Within r²SCAN, I4/mmm Pt2Si(112) with one adsorbed Cl atom per cell (surface cell area 137 Å²) is found to have a mean length of the Pt–Cl bonds joining the added atoms to the substrate of 2.46 Å.